| crystal | space group | case | method | result | measured |
|---|---|---|---|---|---|
| F6KPdRb2 | I4/m | point defect Vac_{F}⁰ (2-fold site), 30-atom cell, from the pure elements | r2SCAN+rVV10 | defect formation enthalpy ΔHf 2.92 eV | - |
| Hf2Nb2Zn | I4/mmm | (110) surface plane, 7.0 Å film | DFT-LDA | density of states within about 0.2 eV of the Fermi energy 1.139 states/eV per atom | - |
| Ba2Ni2Rh | R-3m | - | PBEsol+SOC | density of states within about 0.2 eV of the Fermi energy 0.824 states/eV per atom | - |
| chalcopyrite AGS | - | point defect Fe_{Ga}, 1 in 8 | r²SCAN | theoretical largest Eg near the Fermi energy 0.799 eV; theoretical energy gap between occupied and unoccupied states 0.799 eV | undoped AgGaS2 (I-42d): band gap 2.73 eV |
| Al3LaSc2 | - | (110)-cut slab, about 12 Å thick (on the ordered crystal's own axes) | r²SCAN | density of states within about 0.2 eV of the Fermi energy 0.511 states/eV per atom | - |
| Sn3Te | P4/mmm | point defect S_{Te}, 1 in 8 | r²SCAN | substitution energy -0.34 eV | - |
| La2Se5Sn | Pbam | (100) surface plane, 8.1 Å film | HSE | theoretical minimum vertical band gap 1.087 eV | - |
| CdAs2 (cadmium diarsenide) | I4_122 | point defect Bi_{As}, 1 in 16 | MACE-MPA-0 (machine-learned potential) | substitution energy 0.36 eV | - |